Computed values

AsSeCl in P2_1/c; r2SCAN+rVV10; electron occupation of the 4s subshell per arsenic atom 1.9; centre of gravity of the occupied As 4s states with respect to the top of the valence band -10.23 eV; electron occupation of the 4p subshell per arsenic atom 2.6; electron occupation of the 4p subshell per selenium atom 4.2; centre of gravity of the occupied Se 4p states with respect to the top of the valence band -2.63 eV; electron occupation of the 3p subshell per chlorine atom 5.4
Sc3IrGe3 in Pnma; DFT-r2SCAN; electron occupation of the 4p subshell per germanium atom 3.1; occupied Ge 4p band centre relative to EF -3.56 eV
Pd5Cu2Sn in I4/mmm; DFT-r2SCAN; electron occupation of the 4d subshell per palladium atom 9.4; occupied Pd 4d band centre relative to EF -2.84 eV; electron occupation of the 3d subshell per copper atom 9.8; occupied Cu 3d band centre relative to EF -2.04 eV; electron occupation of the 5s subshell per tin atom 1.3; occupied Sn 5s band centre relative to EF -8.26 eV
Ag3Zn5 in Cmmm; DFT-r2SCAN; electron occupation of the 4d subshell per silver atom 9.9; occupied Ag 4d band centre relative to EF -5.58 eV; electron occupation of the 3d subshell per zinc atom 10; occupied Zn 3d band centre relative to EF -7.95 eV
C8H6ClN2S2 in P2_1; r2SCAN+rVV10; electron occupation of the 2p subshell per carbon atom 2.7; centre of gravity of the occupied C 2p states with respect to the top of the valence band -5.68 eV; electron occupation of the 1s subshell per hydrogen atom 0.7; centre of gravity of the occupied H 1s states with respect to the top of the valence band -6.15 eV; electron occupation of the 2p subshell per nitrogen atom 3.4; centre of gravity of the occupied N 2p states with respect to the top of the valence band -4.39 eV
Rb2Pb2PaS6 in C2/m; r2SCAN+rVV10; electron occupation of the 4p subshell per rubidium atom 6.0; occupied Rb 4p band centre relative to EF -10.44 eV; electron occupation of the 6s subshell per lead atom 1.8; occupied Pb 6s band centre relative to EF -6.49 eV; electron occupation of the 6p subshell per lead atom 1.6; electron occupation of the 6d subshell per protactinium atom 2.8
LaNi4Al8 in I4/mmm; DFT-r2SCAN; electron occupation of the 3p subshell per aluminum atom 2.3; occupied Al 3p band centre relative to EF -4.01 eV
BaPtBi in P-6m2; r2SCAN+rVV10; electron occupation of the 6p subshell per bismuth atom 4.0; occupied Bi 6p band centre relative to EF -2.42 eV
Pt2CuZn8 in Immm; DFT-r2SCAN; electron occupation of the 5d subshell per platinum atom 9.4; occupied Pt 5d band centre relative to EF -3.68 eV; electron occupation of the 3d subshell per copper atom 9.8; occupied Cu 3d band centre relative to EF -3.44 eV; electron occupation of the 3d subshell per zinc atom 10; occupied Zn 3d band centre relative to EF -7.62 eV
TaPd6Sn in P4/mmm; DFT-r2SCAN; electron occupation of the 5p subshell per tin atom 2.6; occupied Sn 5p band centre relative to EF -4.29 eV
C8H6ClN3O in P-1; r2SCAN+rVV10; electron occupation of the 2p subshell per carbon atom 2.6; centre of gravity of the occupied C 2p states with respect to the top of the valence band -5.36 eV; electron occupation of the 1s subshell per hydrogen atom 0.6; centre of gravity of the occupied H 1s states with respect to the top of the valence band -6.70 eV; electron occupation of the 2p subshell per oxygen atom 4.7; centre of gravity of the occupied O 2p states with respect to the top of the valence band -3.80 eV
K3CaPu2O9 in Cm; r2SCAN+U; electron occupation of the 2p subshell per oxygen atom 4.6; centre of gravity of the occupied O 2p states with respect to the top of the valence band -2.56 eV
ZrNb3Rh6 in P2_1/m; DFT-r2SCAN; electron occupation of the 4d subshell per zirconium atom 2.9; occupied Zr 4d band centre relative to EF -2.92 eV; electron occupation of the 4d subshell per niobium atom 4.1; occupied Nb 4d band centre relative to EF -2.71 eV; electron occupation of the 4d subshell per rhodium atom 8.2; occupied Rh 4d band centre relative to EF -2.95 eV
LaPt2InSi in P4/nmm; DFT-r2SCAN; electron occupation of the 5d subshell per lanthanum atom 2.0; occupied La 5d band centre relative to EF -2.82 eV; electron occupation of the 4f subshell per lanthanum atom 0.2; occupied La 4f band centre relative to EF -2.22 eV; electron occupation of the 5d subshell per platinum atom 9.0; occupied Pt 5d band centre relative to EF -3.77 eV
Rb2YAcO4 in P2/m; DFT-r2SCAN; electron occupation of the 4p subshell per rubidium atom 5.9; centre of gravity of the occupied Rb 4p states with respect to the top of the valence band -10.56 eV; electron occupation of the 4d subshell per yttrium atom 1.2; centre of gravity of the occupied Y 4d states with respect to the top of the valence band -1.83 eV; electron occupation of the 6d subshell per actinium atom 1.2; centre of gravity of the occupied Ac 6d states with respect to the top of the valence band -1.95 eV
C17H13BF4N2O3 in P-1; r2SCAN+rVV10; electron occupation of the 2p subshell per oxygen atom 4.4; centre of gravity of the occupied O 2p states with respect to the top of the valence band -3.85 eV; electron occupation of the 2p subshell per nitrogen atom 3.1; centre of gravity of the occupied N 2p states with respect to the top of the valence band -5.33 eV; electron occupation of the 2p subshell per fluorine atom 5.6; centre of gravity of the occupied F 2p states with respect to the top of the valence band -3.86 eV
ZrZnIn in Cmmm; DFT-r2SCAN; electron occupation of the 4d subshell per zirconium atom 3.4; occupied Zr 4d band centre relative to EF -1.64 eV; electron occupation of the 3d subshell per zinc atom 9.9; occupied Zn 3d band centre relative to EF -7.22 eV; electron occupation of the 5s subshell per indium atom 1.2; occupied In 5s band centre relative to EF -5.91 eV
ScPdB4 in Pbam; DFT-r2SCAN; electron occupation of the 3d subshell per scandium atom 1.7; occupied Sc 3d band centre relative to EF -3.45 eV; electron occupation of the 4d subshell per palladium atom 8.9; occupied Pd 4d band centre relative to EF -4.98 eV; electron occupation of the 2p subshell per boron atom 2.6; occupied B 2p band centre relative to EF -5.00 eV
C15H12N2O in P2_1; r2SCAN+rVV10; electron occupation of the 2p subshell per nitrogen atom 3.4; centre of gravity of the occupied N 2p states with respect to the top of the valence band -4.49 eV
CsKPbF6 in P312; DFT-r2SCAN; electron occupation of the 5p subshell per cesium atom 6.0; centre of gravity of the occupied Cs 5p states with respect to the top of the valence band -3.77 eV; electron occupation of the 3p subshell per potassium atom 6.0; centre of gravity of the occupied K 3p states with respect to the top of the valence band -8.92 eV; electron occupation of the 6s subshell per lead atom 0.8; centre of gravity of the occupied Pb 6s states with respect to the top of the valence band -5.37 eV
CsTcHCl6 in Cm; r2SCAN+rVV10; electron occupation of the 3p subshell per chlorine atom 5.4; centre of gravity of the occupied Cl 3p states with respect to the top of the valence band -2.29 eV
Ag2PbSnBr6 in R-3; r2SCAN+rVV10; electron occupation of the 4d subshell per silver atom 9.9; centre of gravity of the occupied Ag 4d states with respect to the top of the valence band -2.59 eV; electron occupation of the 6s subshell per lead atom 2.0; centre of gravity of the occupied Pb 6s states with respect to the top of the valence band -7.29 eV; electron occupation of the 6p subshell per lead atom 1.4; electron occupation of the 5s subshell per tin atom 1.9
Ba2Zn2Ge in C2/m; DFT-r2SCAN; electron occupation of the 4p subshell per germanium atom 4.3; occupied Ge 4p band centre relative to EF -1.72 eV
TiCuSb in I4/mmm; DFT-r2SCAN; electron occupation of the 5p subshell per antimony atom 3.8; occupied Sb 5p band centre relative to EF -4.31 eV